Computed values

Crystal; Space group; Case; Theory; on-site spring constant k_min of lanthanum in the most compliant direction [eV/Å²]; on-site force constant of La along the intermediate principal axis [eV/Å²]; La self-force constant along the stiffest principal axis [eV/Å²]
alpha-Ga2O3; R-3c; La on Ga's site, neutral, La relaxed off the site; HSE06; 11.5; 27.0; 27.0